single N-for-O substitution in an amorphous oxide with cation composition In:Ga:Zn = 3:1:2, O site with Ga–O = 1.95 Å and In–O = 2.08, 2.19, 2.27 Å before defect formation
functional: DD-PBE0
remark: a learned potential made the glass; not checked against measurements, and a related check on crystals missed; one site in one model
reaction energy for filling the oxygen vacancy with ½N2 (charge state 0 → -1, Fermi level at the CBM, negative if favorable): 0.53 eV
reaction energy for filling the oxygen vacancy with ½N2 (charge state +2 → -1, Fermi level at the CBM, negative if favorable): -1.47 eV

the gas-phase dissociation BH2(CO)⁺ → BH(CO)⁺ + H
functional: ωB97M-V//ωB97X-D3(BJ)
remark: not checked against measurements
fragmentation energy at 0 K: 4.44 eV

Tl2PdSr (Cmcm, no. 63), r2SCAN-relaxed structure, a < c < b
functional: LAK + Boltzmann transport with a constant relaxation time
remark: the same calculation in r2SCAN missed its lab check on Hall coefficients for a constant mean free path; a component's sign depends on the scattering that is assumed
low-field Hall coefficient R_0 for H ∥ a at T = 295 K: -1.65 ×10⁻¹⁰ m³/C
initial slope dρ_H/dB of the ordinary Hall resistivity for B ∥ b at 295 K (negative if electron-like): 0.717 ×10⁻¹⁰ m³/C
ordinary part of the weak-field Hall coefficient at 295 K for H//c (R_H < 0 if electron-like): 0.274 ×10⁻¹⁰ m³/C
ordinary R_H at 295 K (low-field limit, directional average, negative if electron-like): -0.218 ×10⁻¹⁰ m³/C

RhAl(110) with a mixed Al/Rh surface termination, covered by an acac adlayer, 1.01 nm² cell, acac: acetylacetonate
functional: rev-vdW-DF2
remark: the surface itself rearranges
φ (coverage 4.9 nm⁻²): 3.63 eV
mean net charge per adsorbate from Bader analysis, coverage 4.9 per nm²: -0.90 e

gas-phase reaction Ta(NtBu)(NEt2)3 → Ta(NtBu)H(NEt2)2 + EtN=CHMe
functional: r²SCAN-D4//PBE0-D3(BJ)
remark: not checked against measurements; the saddle lies below the separated products
enthalpy of activation at 298 K (one step): 163.2 kJ/mol

Si–Ge bond oxidation in SiH3-GeH3 (SiGe cluster model) by aqueous H2O2, microsolvated by 3 additional H2O, c(etchant) = 1 mol/L, oxidation in multiple steps
functional: ωB97M-V/SMD//B3LYP-D4
remark: this method missed its lab check; the change with temperature is unreliable; ωB97M-V's barriers for Ge and SiGe are far above those from measured etch rates
Gibbs energy of activation at 80 °C taken as the largest increase from the reactants or any preceding minimum: 147.1 kJ/mol
per-bond log10 TST rate (rate in s⁻¹) for 1 M etchant at T = 80 °C: -8.9

interstitial oxygen in amorphous indium gallium oxide (In:Ga = 1:1), ε_F at the CBM, chemical potential from ½O2, site with a peroxo group for q = 0, binding Ga (1.90 Å) and In (2.43 Å) through one O, and two In (2.12, 2.14 Å) through the other
functional: HISS
remark: a learned potential made the glass; not checked against measurements, and a related check on crystals missed; a single hole may be bound too weakly; one site in one model
formation energy of the defect in the -1 charge state: 0.45 eV

Si(001)-2×1 with adsorbed H on all spectator sites, band of the symmetric Si-H stretch of SiH3 bonded to Ge (one mode per cell) at the reacting site after the step SiH3CH3(g) → SiH3* + CH3* (at neighbouring atoms of two dimers in one row (bare Ge and bare Ge)), in-plane cell area of 2.4 nm²
functional: GGA-PBEsol
remark: not checked against measurements; the product may have lower forms
IR band intensity per simulation cell (electric field along the surface normal): 24 km/mol